Calculated properties

1. amorphous indium zinc oxide with an atomic In:Zn ratio of 1:5, O atom (bonded to 3 In; to 3 In and 1 Zn without the defect; 3.21 Å from the defect) at an O vacancy (charge 0; the missing O was bonded to 1 In and 3 Zn; nearest metals Zn at 1.6 Å, Zn at 2.1 Å, Zn at 2.3 Å, In at 2.6 Å and Zn at 3.3 Å): r2SCAN (remark: not checked against measurements; a learned potential made the glass; with the core hole its sign may differ) initial-state ΔBE(O 1s) vs. the O mean in the defect-free film -0.39 eV, initial-state ΔBE(O 1s) vs. the same atom without the defect -0.55 eV
2. amorphous indium gallium zinc oxide with an atomic ratio of In:Ga:Zn = 1:1:4, Zn atom (bonded to 4 O at 1.90 to 2.00 Å), defect-free quenched configuration #5: HSE06 on r2SCAN geometries (remark: such values missed their lab check; a learned potential made the glass; the sign means little, as η is near 1) ⁶⁷Zn quadrupole coupling constant (C_Q) -18.1 MHz
3. bare 4H-SiC(11-20), surface Si atom (bonded to 3 C, and to Cl of the adsorbate; 0.2 Å below the adsorbate-free surface's top heavy atom; one of 2 alike) beside reacted BCl3 (split into BCl2 (on C and Si) and Cl (on Si)), adsorbed at an areal density of 0.93/nm²: r2SCAN on r2SCAN+rVV10 geometries (remark: other products may be lower) ground-state Bader charge of Si 2.74 e, q$_{Bader}$(Si) with the core hole (hole charge included) 1.92 e, spread of the Si 2p3/2 initial-state shifts across like atoms (highest minus lowest) 0.14 eV
4. GaN in P63mc, Zn on Ga's site at the perfect basal screw dislocation, Burgers vector 1/3⟨11-20⟩, line along ⟨11-20⟩, core structure: shuffle set, in the middle of a six-membered ring, one defect per 12.7 Å of line: r2SCAN (remark: this method missed its lab check in Si) binding energy to the dislocation in charge state -1 (positive = attractive) 0.51 eV, binding energy to the dislocation in charge state 0 (positive = attractive) 0.71 eV
5. interface-adjacent O vacancy for o-HfO$_{2}$(100) on a-Al$_{2}$O$_{3}$, interface 2, depth 1.9 Å into a-Al$_{2}$O$_{3}$, 3 aluminum neighbors: TASK (remark: one site in one model; shallow levels aren't counted; a lower structure may be missing) q$_{stable}$ at E$_{F}$ = E$_{VBM}$ of orthorhombic HfO$_{2}$ 2 e, q$_{stable}$ at E$_{F}$ = E$_{CBM}$ of orthorhombic HfO$_{2}$ 0.00 e
6. α-quartz SiO$_{2}$(0001) with a surface concentration of geminal silanols of 9.7 × 10¹⁴ cm⁻², ordered monolayer of the silanetriol C11H27NO3Si (O-H* + R-Si(OH)3 → O-Si(OH)2R* + H2O, R = 11-aminoundecyl), 3.25 molecules/nm², 2 per cell: rev-vdW-DF2 (remark: not checked against measurements; the silanes aren't cross-linked) ΔE$_{rxn}$ per molecule (vs uncoated surface + gas, negative if favourable) -1.38 eV, SAM formation energy per area vs the unfunctionalized surface and gas-phase precursor (favorable when negative) -4.5 eV/nm²
7. aq. Br$_{2}$ oxidation of InCl$_{2}$(H$_{2}$O)-NH$_{2}$ (In-N bond, InN cluster model), 3 extra explicit H2O, [etchant] = 1 M, multistep oxidation pathway: PBE0-D3(BJ)/SMD//B3LYP-D4 (remark: this method missed its lab check; includes the metal's uptake of water; the metal may hold too few waters) ΔG(separated reactants → reactant complex) at 25 °C 17.3 kJ/mol, G(INT1) − G(separated reactants), intact bond, metal with no new group other than water, 25 °C 2.8 kJ/mol, Gibbs energy of the second intermediate relative to the separated reactants, with the bond intact and no new group other than water on the metal after the oxidant has split, 25 °C -11.8 kJ/mol, ΔG‡ for In-Br bond formation via TS3 measured from the separated reactants at 25 °C 9.6 kJ/mol, Gibbs energy of the third intermediate relative to the separated reactants (with the bond whole and a new group other than water on the metal after the oxidant has split, 25 °C) -21.1 kJ/mol, ΔG‡ of TS4 (In–N bond scission) measured from the separated reactants at 25 °C 6.3 kJ/mol
8. Si(110) with a single hydrogen atom chemisorbed on each first-layer silicon atom, etch step (*Si)(*SiH)Si(OH)2 + H2O(g) → (*Si)Si(OH)3 + *SiH2 (H2O breaking the Si-Si chain bond; once the site has reacted with 1 H2O), cell area 1.25 nm²: transition-state theory on HSE06-D3(BJ)//r2SCAN+rVV10 (remark: r2SCAN+rVV10 missed its lab check on barriers) log base 10 of the number of barrier crossings per second per open site from the gas at 25 °C and 1 Torr -19.0, log base 10 of the number of barrier crossings per second per open site from the gas at 250 °C and 1 Torr -10.1, log base 10 of the number of barrier crossings per second per open site from the gas at 600 °C and 1 Torr -5.1, log₁₀[k(25 °C)/s⁻¹] for reaction from the adsorbed complex -15.6, log₁₀[k(250 °C)/s⁻¹] for reaction from the adsorbed complex -3.9, log₁₀[k(600 °C)/s⁻¹] for reaction from the adsorbed complex 2.4
9. gaseous SnMe2I, name: iododimethyltin: binary-encounter-Bethe (BEB) theory on G0W0 levels//ωB97X-D3(BJ) (remark: not checked against measurements) electron energy at the peak of the ionisation cross section 58 eV
10. amorphous indium gallium oxide with an atomic In:Ga ratio of 1:5, O atom (bonded to 2 In and 1 Ga; 3.48 Å from the defect) at interstitial H (charge +1; as a hydroxyl; nearest metals Ga at 2.3 Å, Ga at 2.5 Å, Ga at 2.7 Å, In at 2.9 Å and In at 3.1 Å): r2SCAN (remark: such values missed their lab check; a learned potential made the glass) electric quadrupole coupling constant C_Q of the O-17 nucleus 6.21 MHz, η$_{Q}$ 0.50
11. the reaction SiH2Cl2* → SiHCl2* + H* on Si-terminated TaSi2(10-12) precovered with 9.2 Cl per nm², 1.53 nm² cell: harmonic transition-state theory on r2SCAN+rVV10//rev-vdW-DF2 (remark: the same calculation in rev-vdW-DF2 missed its lab check on clean surfaces' barriers; the layer has a lower arrangement that the search missed; the barrier may be too high, as the path starts above the reactants' lowest state; the surface itself rearranges; counts from the reactant's rearranged layer; the top may be too high, as its layer is in a higher form than the reactant's; may include a further rebuilding of the surface; the layer is metastable) log10 of the reactive sticking coefficient at 300 °C, neglecting site blocking by the layer -22.6
12. atomic F overlayer on the mixed Co–Si-terminated (110) facet of CoSi$_{2}$, fluorine coverage 4.9 nm⁻²: rev-vdW-DF2 (remark: this method missed its lab check on pure metals) ⟨E$_{ads}$⟩ per F, reference HF(g) − ½ H$_{2}$(g), negative if exothermic -1.07 eV
13. pristine Mo(110), band of the rock of CH3 bonded to three Mo (the higher in wavenumber of 2 such; one mode per cell) at the reacting site before the step Me* + H* → CH4 (earlier: CH4 dissociates at a bond to H), 1.1 nm² surface cell: rev-vdW-DF2 (remark: not checked against measurements) infrared intensity per cell for polarization perpendicular to the surface 0.0 km/mol
14. Si nitride Si-N bond cleavage by HF$_{2}$⁻ (SiF$_{3}$-NHSiH$_{3}$ cluster, aqueous phase), extra explicit waters: 2, etchant: 1 M, mechanism: associative: PBE0-D3(BJ)/SMD//B3LYP-D4 (remark: this method missed its lab check; the change with temperature is unreliable; a deeper minimum may come first, from which it would be higher; ωB97M-V's Si-N barriers are far below those from measured etch rates) log₁₀(k$_{TST}$/s⁻¹) per bond (80 °C, [etchant] = 1 M) 7.8
15. dititanium nitride in P4$_{2}$/mnm, chromium at the titanium position (CrTi): PBEsol on r2SCAN geometries local magnetic moment on Cr 0 Bohr magnetons
16. gas-phase dissociative ionization e⁻ + GaMe2(hmds) → GaMe(hmds)⁺ + CH3 + 2 e⁻, hmds: bis(trimethylsilyl)amido: PBE0-D3(BJ)//ωB97X-D3(BJ) (remark: not checked against measurements) thermodynamic threshold energy at 0 K 8.56 eV
17. In$_{2}$O$_{3}$ in the amorphous phase, O atom (bonded to 4 In; 2.65 Å from the defect) at interstitial H (charge +1; as a hydroxyl; nearest metals In at 2.4 Å, In at 2.6 Å, In at 2.7 Å, In at 2.9 Å and In at 3.0 Å): LAK on r2SCAN geometries (remark: such values missed their lab check; a learned potential made the glass) electric quadrupole coupling constant C_Q of the O-17 nucleus -1.98 MHz
18. a single Mg adatom at a B step (with a triangular microfacet) of Mg(0001): transition-state theory on RPBE with r2SCAN+rVV10's prefactor (remark: the same calculation in r2SCAN+rVV10 missed its lab check on barriers; only a scale, as the barrier is under 3 kT) single-path rate of terrace migration by hopping at 25 °C 9.7e+11 s⁻¹, single-path rate of terrace migration by hopping at 100 °C 1.1e+12 s⁻¹, single-path rate of terrace migration by hopping at 250 °C 1.2e+12 s⁻¹, single-path rate of terrace migration by hopping at 400 °C 1.3e+12 s⁻¹
19. bare W(110), reaction Pt(MeCp)Me3 → Pt(MeCp)Me2* + Me* (dissociative adsorption), 1.13 nm² cell: rev-vdW-DF2//r2SCAN+rVV10 (remark: not checked against measurements) E$_{rxn}$ (product vs. separated reactants) -5.13 eV
20. gas-phase protolysis MoH2Cp2 + HBr → MoHCp2Br + H2: PW6B95-D3(BJ)//ωB97X-D3(BJ) (remark: the same calculation in ωB97M-V missed its lab check on transition metals' reaction enthalpies) enthalpy change from reactants to products at 298 K -73.1 kJ/mol
21. TS4 for the aqueous cleavage of the Si-O bond in the SiF$_{3}$-OSi(OH)$_{3}$ cluster model of SiO$_{2}$ by F⁻, 2 further explicit waters, etchant at 1 mol/L, associative path; at this point: Si-O breaks: B3LYP-D4/C-PCM internuclear distance of the scissile Si–O bond to the leaving group 2.431 Å, abs(ν$_{imag}$) 54 cm-1
22. ZrO$_{2}$ (polar orthorhombic, No. 29) doped with Al on 3.12% of cation sites and Cl on 1.56% of anion sites, zero external stress, one Zr$_{31}$AlO$_{63}$Cl SQS supercell, one domain, index 1 for the long axis and 3 for the polar axis, pointing along P relative to fluorite: LDA (remark: not checked against measurements) elastic constant C$_{44}$ 85 GPa, elastic constant C$_{55}$ 84 GPa, elastic constant C$_{66}$ 121 GPa
23. reaction of water with Si(SiH$_{3}$)$_{3}$-Cl (a cluster model for silicon previously etched with a halogen) that breaks the Si-Cl bond in aqueous solution, +4 explicit H2O, pure H2O, associative: r2SCAN-D4/SMD//B3LYP-D4 (remark: this method missed its lab check) ΔG(separated reactants → reactant complex) at 25 °C 27.4 kJ/mol, first transition-state free energy referenced to the reactants at infinite separation (silicon–oxygen bond formation, 25 °C) 31.9 kJ/mol, ΔG(separated reactants → intermediate adduct) at 25 °C 24.2 kJ/mol, Gibbs free energy ΔG at 25 °C of the second transition state, in which the Si–Cl bond breaks and H is transferred, referenced to infinitely separated reactants 20.8 kJ/mol, G$_{rel}$ of the product complex (25 °C, reference: infinitely separated reactants) -3.8 kJ/mol
24. tetragonal rutile tin dioxide, migration of the silver interstitial, path: the lowest for long-range travel along one line, charge +1: r2SCAN (remark: not checked against measurements) barrier height for migration 0.12 eV, migration volume (positive if pressure raises the barrier) 1.3 Å³, rate of change of the diffusion barrier with equibiaxial tensile strain in the (001) plane -29 meV/%, (∂E$_{m}$/∂ε)_min over orientations, uniaxial stress along [100], tension positive -14 meV/%, largest (most positive) strain coefficient of the migration energy among orientations, under uniaxial tension along [100] 3 meV/%
25. c-boron nitride, rhodium at the boron position (RhB), using elemental reference phases for the atomic chemical potentials: rev-vdW-DF2 with HSE06 band edges (remark: not converged with the cell's size; not checked against measurements) defect formation energy at mid-gap 11.37 eV, preferred defect charge q with the electron chemical potential at mid-gap 0.00 e
26. reaction cyclo[C(CH$_{3}$)(SiH)CHCHCHCH]* → cyclo[C(CH$_{3}$)(Si)CHCHCHCH]* + H* on Si-terminated ZrSi$_{2}$(021) (axes c < a < b): harmonic transition-state theory on rev-vdW-DF2 (remark: this method missed its lab check on barriers) log10 k$_{f}$(200 °C) in s⁻¹ 11.6, log10 k$_{f}$(300 °C) in s⁻¹ 12.3, log10 k$_{f}$(400 °C) in s⁻¹ 12.7, 300 °C reverse rate constant per site at unit coverages, log10(k/s⁻¹) 5.4
27. encounter complex in the gas-phase protolytic reaction of In(NH$_{2}$)$_{2}$Cl with NH$_{3}$ yielding In(NH$_{2}$)$_{3}$ and HCl, in the singlet electronic state: PBE0-D3(BJ)//ωB97X-D3(BJ) (remark: not checked against measurements) H$_{rel}$ (298 K, separated reactants as zero) -86.3 kJ/mol
28. abstraction reaction RhH(CO)$_{4}$ + NH$_{2}$ → Rh(CO)$_{4}$ + NH$_{3}$ in the gas phase: ωB97M-V//ωB97X-D3(BJ) κ$_{Eck}$ at 100 °C for the highest-lying TS 1, κ$_{Eck}$ at 200 °C for the highest-lying TS 1, κ$_{Eck}$ at 300 °C for the highest-lying TS 1, κ$_{Eck}$ at 400 °C for the highest-lying TS 1
29. In:HfO$_{2}$ in the antipolar Pbca phase, 6.25 cation% In, with compensating V_O on 1.56% of O sites, epitaxially strained to the (111) plane of the polar phase at -2% biaxial strain, in its own lowest-energy orientation, single Hf$_{30}$In$_{2}$O$_{63}$ SQS: r2SCAN+rVV10 (remark: not checked against measurements) pseudocubic lattice parameter, shortest axis 4.970 Å, middle pseudocubic lattice parameter 5.012 Å, longest edge of the pseudocubic cell 5.189 Å
30. gaseous TeMe(NHMe), name: methyl(methylamido)tellurium: binary-encounter-Bethe (BEB) theory on G0W0 levels//ωB97X-D3(BJ) (remark: this method missed its lab check) peak value of the total electron ionisation cross-section Q$_{ion}$ 14.7 Å²
31. C vacancy near the SiO$_{2}$/4H-SiC(11-20) interface, 4H-SiC side of interface 1, depth 6.9 Å, site with 4 Si neighbors: HSE06 (remark: one site in one model; this method missed its lab check; includes rebonding) ΔQ = (Σ m$_{i}$ ΔR_i²)^½ between charge states 0 and -2 6.5 amu^½ Å
32. O vacancy in the near-interface region of amorphous Al$_{2}$O$_{3}$ on a single MoS$_{2}$ layer, interface 1, depth 6.2 Å into a-Al$_{2}$O$_{3}$, 3 aluminum neighbors: HSE06+D3(BJ) (remark: one site in one model) total spin moment in charge state +2 0.00 Bohr magnetons, smallest Al-Al interatomic distance across the vacant site (charge state +2) 3.09 Å